DFT results

a calculation of effective masses (r²SCAN on HSE06's structure, without spin-orbit coupling) run on BaP2Si (C2/c, No. 15) finished: mean hole mass = 2.54 mₑ, hole mass in the lightest direction = 1.89 mₑ, hole mass in the heaviest direction = 6.56 mₑ, density-of-states mass of the holes = 6.90 mₑ, holes' distance to the next band at their edge = 0.05 eV, holes' least distance to the next band, among the states near their edge = 0.00 eV